First-principles data

r²SCAN gives Al2 Ni1 Sc3 (space group #123) (remark: metallic, and in good metals electrons carry most of the heat) a B/G ratio of 2.46, a speed of longitudinal sound waves of 6.00 km s⁻¹, a transverse acoustic velocity of 3.08 km s⁻¹, an average elastic wave velocity vm of 3.45 km s⁻¹, a ΘD of 392 K and a minimum lattice thermal conductivity of 0.98 W m-1 K-1.
r2SCAN+rVV10 predicts that Cu1 Sr1 Te3 Y1 (space group #11) has a B/G ratio of 1.90, a speed of longitudinal sound waves of 3.53 km s⁻¹, a transverse acoustic velocity of 1.96 km s⁻¹, an average elastic wave velocity vm of 2.19 km s⁻¹, a ΘD of 208 K and a minimum lattice thermal conductivity of 0.42 W m-1 K-1.
r²SCAN gives Se2 Sn1 Ti1 (space group #166) (remark: metallic, and in good metals electrons carry most of the heat) a B/G ratio of 2.34, a speed of longitudinal sound waves of 3.66 km s⁻¹, a transverse acoustic velocity of 1.91 km s⁻¹, an average elastic wave velocity vm of 2.14 km s⁻¹, a ΘD of 220 K and a minimum lattice thermal conductivity of 0.50 W m-1 K-1.
r²SCAN predicts that Ca6RuN5 (space group Cmcm) has a B/G ratio of 3.33, a speed of longitudinal sound waves of 5.93 km s⁻¹, a transverse acoustic velocity of 2.75 km s⁻¹, an average elastic wave velocity vm of 3.09 km s⁻¹, a ΘD of 355 K and a minimum lattice thermal conductivity of 0.94 W m-1 K-1.
r²SCAN predicts that Fe8 Y1 Zr3 (space group #160) (remark: metallic, and in good metals electrons carry most of the heat) has a B/G ratio of 1.65, a speed of longitudinal sound waves of 5.56 km s⁻¹, a transverse acoustic velocity of 3.22 km s⁻¹, an average elastic wave velocity vm of 3.58 km s⁻¹, a ΘD of 429 K and a minimum lattice thermal conductivity of 1.1 W m-1 K-1.
r²SCAN gives cubic perovskite CsEuF₃ a B/G ratio of 2.20, a speed of longitudinal sound waves of 3.77 km s⁻¹, a transverse acoustic velocity of 2.01 km s⁻¹, an average elastic wave velocity vm of 2.24 km s⁻¹, a ΘD of 239 K and a minimum lattice thermal conductivity of 0.55 W m-1 K-1.
r²SCAN predicts that Ga7 In1 Sr2 (space group #115) (remark: metallic, and in good metals electrons carry most of the heat) has a B/G ratio of 2.01, a speed of longitudinal sound waves of 3.96 km s⁻¹, a transverse acoustic velocity of 2.17 km s⁻¹, an average elastic wave velocity vm of 2.42 km s⁻¹, a ΘD of 257 K and a minimum lattice thermal conductivity of 0.59 W m-1 K-1.
r2SCAN+U gives O6 P2 V1 (space group #15) a B/G ratio of 1.62, a speed of longitudinal sound waves of 7.01 km s⁻¹, a transverse acoustic velocity of 4.08 km s⁻¹, an average elastic wave velocity vm of 4.53 km s⁻¹, a ΘD of 594 K and a minimum lattice thermal conductivity of 1.6 W m-1 K-1.